formula; space group; case; functional; remark; result
asymmetric Σ75 grain boundary (3 -4 0)/(2 -11 10) (52.2°) of Ir (fcc) with O at the interface; -; lowest arrangement found, 3.61 solute atoms per nm²; r2SCAN meta-GGA; the solute changed the boundary's structure; "nearest-neighbour O–Ir spacing (minimum) 1.95 angstrom; average Bader charge of the oxygen solutes -0.89 e; average Voronoi volume per O solute atom 13.6 Å3"
hydroxylated wurtzite ZnO(0001), with 5.6 bridging OH per nm²; -; etch step *Zn + *OH + HBr(g) → *Zn-Br + H2O(g) (HBr turning OH into H2O), in-plane cell area of 1.08 nm²; r2SCAN+rVV10; "not checked against measurements; no saddle was found; the polar slab has an unscreened field"; reaction barrier relative to the initial structure of the pathway 0.00 eV
gas-phase reaction Ru(C2H5)Cp(CO)2 + HOSiH2OSiH2OH → Ru(OSiH2OSiH2OH)Cp(CO)2 + C2H6; -; "second reactant: a molecular model of a pair of neighbouring silanols; surface modeled: silica"; r2SCAN-D4//ωB97X-D3(BJ); not checked against measurements; ΔrH(298 K) -27.4 kJ mol⁻¹
gaseous PHMe2; -; -; PBE0-D3(BJ); -; "P-H bond distance, center to ligand 1.421 angstrom; P-C bond distance, center to ligand 1.844 angstrom; q(P) of the central atom, IAO 0.37 e; Q_Bader of the central P 1.52 e"
the Al adatom on Al-terminated L12 Al3Lu(110); -; ideal cut, lowest-energy termination; RPBE + transition-state theory with r2SCAN vibrations; "the same calculation in r2SCAN missed its lab check on pure metals' adatoms; this ideal face wouldn't be stable in equilibrium"; log10 of the defect diffusivity along [001] in cm²/s at 300 °C -9.1
electron-impact ion-pair formation from gas-phase SiH3(NiPr2) yielding SiH3⁻ and rearranged NiPr2⁺; -; -; ωB97M-V//ωB97X-D3(BJ); not checked against measurements; 0 K thermochemical limit for the reaction 7.44 eV
amorphous indium gallium zinc oxide with an atomic ratio of In:Ga:Zn = 3:2:1; -; "H atom (neighbours In at 2.02 Å (which has 5 O), In at 2.16 Å (5 O), In at 2.32 Å (4 O); nearest O at 2.53 and 2.81 Å) at an O vacancy holding one H (charge 0; as H on metal; the missing O was bonded to 3 In; nearest metals In at 2.0 Å, In at 2.3 Å, In at 2.5 Å, In at 3.0 Å and In at 3.5 Å)"; HSE06 on r2SCAN geometries; "not checked against measurements; a learned potential made the glass; it may ionize in a larger cell; this form is never the stable one in HSE06"; "isotropic hyperfine coupling a_iso(¹H) 85 MHz; weakest principal hyperfine coupling to the hydrogen-1 nucleus 80.0 MHz; ¹H HFCC (intermediate-magnitude principal component) 81.0 MHz; ¹H hyperfine coupling tensor principal component (largest in magnitude) 94.0 MHz"
BP; No. 216; magnesium on a boron site at a coherent twin boundary (CTB) on (111), twinned by rotation, not reflection, net charge -1; PBEsol on rescaled r2SCAN geometries (VASP); "not checked against measurements; uncertain by about 0.005 eV from the potential step across the fault"; "dopant segregation energy at the site closest to the fault plane, taken from the side of the polar fault with the lower dopant energy, negative values meaning segregation is favored -0.086 eV; dopant segregation energy at the most favorable site near the fault, taken from the side of the polar fault with the lower dopant energy, negative values meaning segregation is favored -0.193 eV"
the Σ13 (431)[-111] symmetric tilt grain boundary in fluorite CoSi2; -; -; RPBE; "not checked against measurements; may include another fault beside the boundary; a lower structure may exist"; GBE (grain boundary energy) 1.034 J/m²
gas-phase reaction MoCpEt(CO)3 + SiH4 → MoCpH(CO)3 + SiH3Et; -; -; PBE0-D3(BJ); "not checked against measurements; oxidative addition wasn't searched"; "enthalpy of activation at 298 K (one step, relative to separated reactants) 257.7 kJ mol⁻¹; entropy of the transition state relative to the separated reactants at 298 K and 1 bar, single step -141 J/(mol K)"
amorphous In-Zn oxide (In:Zn = 5:1); -; "In atom (bonded to 4 O; 3.46 Å from the defect) at an O vacancy (charge 0; the missing O was bonded to 4 In; nearest metals In at 2.0 Å, In at 2.1 Å, In at 2.3 Å, In at 2.4 Å and In at 3.5 Å)"; LAK on r2SCAN geometries; "such values missed their lab check, which had only other elements; a learned potential made the glass; it may ionize in a larger cell"; ¹¹⁵In NQCC (C_Q) 290 MHz
low-density amorphous InGaZnO4 (5.24 g/cm³); -; Ga atom (bonded to 4 O at 1.84 to 1.86 Å), quenched sample no. 4, free of defects; LAK on r2SCAN geometries; "such values missed their lab check; a learned potential made the glass"; gallium-71 quadrupolar coupling C_Q 8.2 MHz
H transfer from adsorbed cyclo[CH2CH2CH2CHCH2CH2CHCH] to the Ru(0001) surface to form adsorbed cod; -; cod: 1,5-cyclooctadiene; r2SCAN+rVV10//rev-vdW-DF2; not checked against measurements; surface reaction energy ΔE, each adsorbate in its own cell -0.38 eV
monoclinic Hf0.5Zr0.5O2 (P21/c) alloyed with Si at 6.25% of the metal sites; -; in-plane lattice fixed to the polar phase's (111) plane at -2% biaxial strain, most stable orientation of this phase, one Hf15Zr15Si2O64 special quasirandom structure; r2SCAN+rVV10; the monoclinic phase is strongly distorted; "effective coordination number (ECN) of Si 4.9; mean bond distance of Si to its bonded neighbours 1.739 angstrom; effective coordination number (ECN) of Hf 6.3; mean bond distance of Hf to its bonded neighbours 2.108 angstrom; effective coordination number (ECN) of Zr 6.2; mean bond distance of Zr to its bonded neighbours 2.118 angstrom"
octafluorocyclobutane adsorbed on amorphous HfO2 with 6.7 OH per nm²; -; coverage 0.84 × 10¹⁴ cm⁻², molecular state; r2SCAN+rVV10; one small patch, and a learned potential made the glass; "Bader net charge on the adsorbed molecule or its fragments -0.05 e; ΔE_vac on adsorption -0.10 eV"
Si(nPr)(OMe)3 adsorbed on hydroxylated anatase TiO2(001), with 4.7 terminal OH per nm²; -; coverage 0.78 × 10¹⁴ cm⁻², molecular state; rev-vdW-DF2//r2SCAN+rVV10; "not checked against measurements; the real surface's reconstruction is left out"; adsorption energy (negative if bound) -1.25 eV
surface-bound CH2C(CH2)C(CH2)CH2 on aluminum-terminated RuAl(100); -; -; rev-vdW-DF2; this method missed its lab check; formation energy (reference species: CH4(g), H2(g)) 4.34 eV
the aqueous cleavage of the Al-N bond of Al(OH)2(H2O)-NHAl(OH)2(H2O) (a cluster model of AlN) by water; -; 3 further explicit waters, in pure water, hydrolysis; DLPNO-CCSD(T)/CBS//B3LYP-D4 plus ωB97M-V/SMD solvation; "this method missed its lab check; the change with temperature is unreliable; the metal has fewer neighbors than in many solids, so may react far more easily than its film; the metal may hold too few waters; ωB97M-V's barriers on metals are below measured ones; forms with a further bridge, which can be much lower, were left out"; "lg(k/s⁻¹) per bond from Eyring theory in pure H2O at 80 °C 3.0; lg(k/s⁻¹) per bond from Eyring theory in pure H2O at 160 °C 3.1"
amorphous Si3N4 with 4.3 NH2 and 4.3 NH per nm²; -; "(cyclopentadienyl)tris(dimethylamido)hafnium adsorbed on a full inhibitor layer of benzotriazole (bound by benzotriazole + NH2* → C6H4N3* + NH3; 3.4 per nm²), less one molecule per cell,, 1.16 nm² cell, gas at 10 Pa"; transition-state theory on HSE06-D3(BJ)//r2SCAN+rVV10; "not checked against measurements; one patch of a glass that a learned potential made; the slab has a lower form; with estimated vibrations"; log10 of the equilibrium fractional coverage by the intact molecule at 250 °C, ignoring reactions -6.4
CpH adsorbed on Si-terminated ZrSi2(021) (axes c < a < b); -; -; optB88-vdW//rev-vdW-DF2; the same calculation in rev-vdW-DF2 missed its lab check; "adsorption energy E_ads (negative = bound) -1.44 eV; formation energy (reference species: CH4(g), H2(g)) 4.53 eV"
a-HfO2/a-In2O3 stack; -; "In atom (bonded to 4 O at 2.02 to 2.06 Å; 3.6 Å from the defect's centre; 2.7 Å into the amorphous In2O3 from the interface) at an O vacancy with added 2 H (charge +4; 0.3 Å into the amorphous In2O3 from the interface) in a stack"; PBEsol ΔSCF on HSE06 geometries; "atoms' shifts narrowly missed their lab check; one small model of the interface; includes a wider rearrangement of the stack; atoms move off their sites; the passivant doesn't stay bonded at the defect"; "In 3d binding energy shift with respect to the same atom without the defect 0.60 eV; initial-state component of the In 3d CLS vs. the same atom in the defect-free cell 0.60 eV; final-state term of ΔEB(In 3d) relative to the same atom in the defect-free model 0.00 eV"
Cu(111) (clean surface); -; "surface Cu atom (bonded to 9 Cu, and to S of the adsorbate; 0.1 Å above the adsorbate-free surface's top heavy atom; one of 3 alike) beside reacted COS (split into CO (on Cu) and S (on Cu)), coverage 1.14 × 10¹⁴ cm⁻²"; r2SCAN on r2SCAN+rVV10 geometries; other products may be lower; "ground-state QTAIM charge of Cu 0.12 e; final-state Bader charge of Cu, including the core-hole charge 0.62 e; range of initial-state Cu 2p3/2 core-level shifts among like atoms (max − min) 0.08 eV"
Rh(C2H5)F3* → Rh(C2H5)F2* + F* on Al/Rh-terminated RhAl(110); -; -; rev-vdW-DF2; this method missed its lab check; reaction barrier measured from the adsorbed reactant 0.32 eV
the gas-phase reaction AlH2(CH3) → Al(CH3) + H2; -; -; r2SCAN+rVV10//PBE0-D3(BJ); the same calculation in ωB97M-V missed its lab check; ΔrH(298 K) 129.4 kJ mol⁻¹